Ca2Pd5Al2Sn [P4/mbm] by r²SCAN -> unscreened plasma frequency 4.14 eV, Fermi velocity v<sub>F</sub> (rms) 5.39 ×10⁵ m/s, ρ<sub>0</sub> × λ 17.2 ×10⁻¹⁶ Ω m², lowest Drude plasma frequency 3.64 eV, highest plasma frequency ω<sub>p</sub> in any direction 4.98 eV, ρ<sub>0λ</sub> along the best axis 12.8 ×10⁻¹⁶ Ω m²